First-principles data

## dissociation of adsorbed N$_2$O into adsorbed NO and N on O-precovered Rh(111) (9.9 O atoms per nm²), 1.01 nm² cell
harmonic transition-state theory on r2SCAN+rVV10//rev-vdW-DF2 results
remark: the same calculation in rev-vdW-DF2 missed its lab check on clean surfaces' barriers; the barrier may be far too high, as the path may not begin at the reactant's lowest pose; the layer rearranges into a higher form than its reference, and a lower one may exist; the search may have missed a lower arrangement of the layer; the saddle is mainly another motion than the bond's breaking; the slab's lower magnetic state isn't used
log₁₀ of the forward rate constant k$_f$ (s⁻¹) at 200 °C: -5.1
log₁₀ of the forward rate constant k$_f$ (s⁻¹) at 300 °C: -2.3
log₁₀ of the forward rate constant k$_f$ (s⁻¹) at 400 °C: -0.4
log10 of the reactive sticking probability at 300 °C, assuming no blocking by the layer: -14.1